Calculated properties

We ran HISS on In4Ga2As3Sb3 (space group P3m1, no. 156) (ε_[1-100] = +0.5%, uniaxial) and found that its E_strain is -0.062 meV per atom and its uniaxial tensile stress (negative in compression) is 0.236 GPa.
When La4Sb2S3 (space group P-3m1, no. 164) is calculated with PET-OMAD-S+D3(BJ) (machine-learned potential) (remark: without LO-TO splitting), the top zone-centre optical mode is 266 cm^-1.